Simulation summary

- HfCl4 on the unpassivated (111) face of bixbyite-phase Y2O3, molecular adsorption, coverage 0.52 nm⁻²: r²SCAN+rVV10 (remark: at best metastable, as a reacted form is lower in r2SCAN+rVV10) d_min(Cl_ads-Y_surf) 2.88 Å, d_min(Hf_ads-O_surf) 1.88 Å, largest Δr(Hf–Cl) upon adsorption 0.219 Å